{"formula": "vapor-phase oxidative insertion of the acetylacetonate complex Ir(acac) into HI yielding IrH(acac)I", "case": "acac: acetylacetonate", "xc": "ωB97X-D3(BJ)", "q(Ir) (Hirshfeld, reactant 1) [e]": 0.05, "I–H interatomic distance for the bond undergoing reaction in the second reactant [Å]": 1.61, "Mayer's bond order for the reacting iodine-hydrogen bond in the second-listed reactant": 0.99, "Hirshfeld charge of the iodine atom in the second reactant [e]": -0.06}
{"formula": "SiCl2I2* → SiCl2I* + I* on the Si-terminated (10-11) surface of hexagonal MoSi2", "xc": "harmonic transition-state theory on RPBE//rev-vdW-DF2", "remark": "the surface itself rearranges; the reactant is unbound in this method, so this means little", "log10 k_fwd (s⁻¹) at 200 °C": 4.1, "log10 k_fwd (s⁻¹) at 300 °C": 5.5, "log10 k_fwd (s⁻¹) at 400 °C": 6.6}
{"formula": "monoclinic HfO2", "case": "silver interstitial defect, total magnetic moment 1 μB for q = +2 and 0 μB for q = +1", "xc": "r2SCAN", "remark": "other motions may carry the capture; one vibration describes it poorly; from an extrapolated curve; such barriers missed their lab check, and real ones can be far lower", "Marcus-theory energy barrier to electron capture, initial charge +2 [eV]": 1.10}
{"formula": "OH-terminated α-cristobalite SiO2(101) bearing 4.9 single Si–OH groups per square nanometer", "case": "C atom (in C6H15HfN2; bonded to 3 H and C; 4.1 Å above the adsorbate-free surface's top heavy atom) of the adsorbed product of the step O-Hf(NEtMe)3* → O-Hf(NEtMe)(NMeCHMe)* + HNEtMe (earlier: Hf(NEtMe)4 binds at O-H and loses NEtMe as HNEtMe), surface coverage 0.61 nm⁻²", "xc": "r²SCAN+rVV10", "remark": "the product may have lower forms", "C-H bond distance [Å]": 1.09, "carbon–carbon bond length [Å]": 1.52}
{"formula": "NO adsorbed on Al-terminated Al3Ta(110)", "xc": "detailed balance with unit sticking on RPBE//rev-vdW-DF2", "remark": "the same calculation in rev-vdW-DF2 missed its lab check on binding energies", "lg(k_des/s⁻¹) at T = 200 °C": -1.5, "lg(k_des/s⁻¹) at T = 300 °C": 1.7, "lg(k_des/s⁻¹) at T = 400 °C": 4.0}
{"formula": "ZrO2:B (6.25 cat%) in the monoclinic P21/c phase with compensating V_O on 1.56% of sites", "case": "fully relaxed Zr30B2O63 supercell, one special quasi-random structure", "xc": "r2SCAN", "remark": "not checked against measurements", "⟨ε∞⟩": 4.68}
{"formula": "amorphous oxide of In and Ga in the atomic ratio 1:1", "case": "O vacancy (charge +1; the missing O was bonded to 2 In and 1 Ga; nearest metals Ga at 1.7 Å, In at 1.9 Å, In at 2.7 Å, Ga at 3.1 Å and Ga at 3.2 Å)", "xc": "HSE06", "remark": "not checked against measurements; a learned potential made the glass", "energy above the average of the two neighbouring charge states (positive values indicate a form that is never stable) [eV]": 1.00}
{"formula": "pristine molybdenum (110) substrate", "case": "surface Mo atom (bonded to 10 Mo, and to 3 C and Pt of the adsorbate; 0.2 Å above the adsorbate-free surface's top heavy atom) beside the adsorbed product of the step Pt(MeCp)Me3 → Pt(MeCp)Me2* + Me*, surface coverage 0.89 nm⁻²", "xc": "PBEsol ΔSCF on r²SCAN+rVV10 geometries", "remark": "its lab check passed, but had no case like this; the product may have lower forms", "Fermi-referenced Mo 3d5/2 XPS binding energy calibrated to a single measured peak [eV]": 228.16, "Mo 3d5/2 core-level shift with respect to the substrate line [eV]": 0.27}